CsBa2SnS4Cl (P21/c)
functional: DFT-LDA
lattice constant a: 9.818 Å
lattice constant b: 8.661 Å
lattice constant c: 12.196 Å
cell angle β: 90.75 degrees

ThS (Fm-3m)
functional: SCAN
lattice constant a: 5.707 Å
experiment: a = 5.685 Å (cubic)